## WO3 [P4/nmm], +6.75% shear strain between [100] and [001]
MACE-MPA-0 (machine-learned potential) results
energy relative to the unstrained cell: 12.49 meV/atom
shear stress: 4.071 GPa

## Nb5CuAl4 [P4/mmm], +0.8% biaxial strain parallel to (110)
PET-OMat-S (machine-learned potential) results
energy relative to the unstrained cell: 0.291 meV/atom
mean in-plane stress, positive in tension: 0.367 GPa

## monoclinic AlNbO4 [C2/m], uniaxial [010] strain of +0.8%
DFT (PBEsol) results
energy relative to the unstrained cell: 0.578 meV/atom
uniaxial stress, positive in tension: 2.215 GPa

## Ga2Al4N3P3 [Cm], -2% biaxial strain parallel to (100)
PET-OMAD-S (machine-learned potential) results
energy relative to the unstrained cell: 8.819 meV/atom
mean in-plane stress, positive in tension: -4.662 GPa